DFT (r2SCAN) run on Pd2Pt4Ge3 in Amm2, #38, uniaxial strain ε = +2% along [010] finished: longest distance from Ge to its first shell of neighbours = 2.855 Å, mean transverse strain = -0.773 %
r2SCAN+rVV10 run on Hf4Te3SeH4I4 in R3m finished: calculated band gap = 1.70 eV
DFT (r2SCAN) run on D019 Ti3In in P63/mmc, +1% biaxial strain in the (0001) plane finished: strain normal to the (0001) plane = -0.597 %
hybrid DFT (HSE06) run on Sr2Pd3ZnGe4 in P-4m2, #115, uniaxial strain ε = -1% along [001] finished: calculated band gap = 0.00 eV
DFT (r2SCAN) run on TaNiGe in Pnma, #62 finished: density of states within about 0.4 eV of the Fermi level = 0.527 states/eV per atom
DFT (PBEsol) run on Mg3CdZn3O7 in R3m, #160, -1.2% (0001) biaxial strain finished: hole mass (harmonic mean over directions) = 0.594 m_e, energy relative to the unstrained cell = 2.749 meV/atom, mean in-plane stress, positive in tension = -2.775 GPa
r2SCAN+D3(BJ) run on P2S7 in P-1, #2 finished: energy of formation = -0.27 eV/atom
rSCAN run on FePbGe in Pbcm, #57 (remark: doubtful: it includes the strain energy of another functional's geometry) finished: energy relative to the Ima2 order = -58.14 meV/atom
DFT (r2SCAN) run on Cu2InGa4 in C2/m, -3% biaxial strain in the (100) plane finished: density of states within about 0.2 eV of the Fermi level = 0.301 states/eV per atom, mean in-plane stress, positive in tension = -3.739 GPa
r2SCAN+rVV10 run on PdNb2S6 in C2/m, #12, uniaxial strain ε = +2% along [010] finished: density of states within about 0.2 eV of the Fermi level = 0.107 states/eV per atom
PET-OMAD-S (machine-learned potential) run on Pd10CdGaAs2 in Pmmm, #47, -1% (100) biaxial strain finished: energy relative to the unstrained cell = 1.854 meV/atom, mean in-plane stress, positive in tension = -1.980 GPa
r2SCAN+rVV10 run on MoRuAl in P-6m2 finished: density of states within about 0.2 eV of the Fermi level = 0.627 states/eV per atom, mean Fermi velocity = 5.085 10⁵ m/s
DFT (PBEsol) run on Li7TaO6 in R3, #146, [0001], [11-20] shear strain component = +0.75% finished: calculated band gap = 4.42 eV
optB88-vdW run on MnB4 in Immm, #71 finished: energy of formation = -0.27 eV/atom
hybrid DFT (HSE06) run on K6Fe2O5 in Cm, #8, uniaxial strain ε = +0.8% along [001] finished: calculated band gap = 2.69 eV
DFT (r2SCAN) run on Fe3CoN4 in P-43m, #215 finished: density of states within about 0.2 eV of the Fermi level = 0.430 states/eV per atom
DFT (LDA) run on ordered VHfS2.5Se1.5 in Pm, #6 (remark: doubtful: it includes the strain energy of another functional's geometry) finished: energy of formation = -1.23 eV/atom
DFT (PBEsol) run on Pb5CdSeTe5 in P3m1, #156, -1.6% (0001) biaxial strain finished: volume = 31.0 Å³/atom
MS1 run on CaTe2O5 in C2/c, #15 finished: energy of formation = -1.72 eV/atom
optB88-vdW run on scheelite SrWO4, uniaxial strain ε = +1.5% along [110] finished: volume = 15.0 Å³/atom
PET-OMat-S (machine-learned potential) run on TaCu4Al3 in P4/mmm, #123 finished: elastic constant C44 = 96.36 GPa, Poisson's ratio (Hill average) = 0.341, longitudinal speed of sound in a polycrystal = 5.070 km/s, transverse speed of sound in a polycrystal = 2.494 km/s, elastic Debye temperature = 349.5 K
DFT (r2SCAN) run on LaCuPb in P63mc, on the lattice of DyCuPb finished: density of states within about 0.2 eV of the Fermi level = 0.155 states/eV per atom
rev-vdW-DF2 run on HgGaCl4 in P-1, #2 finished: energy of formation = -1.06 eV/atom
HISS+SOC run on ordered CdGeSb1.5P0.5 in C2, #5, lattice fixed to that of Zn2Ge2Sb3P finished: calculated smallest direct gap = 1.077 eV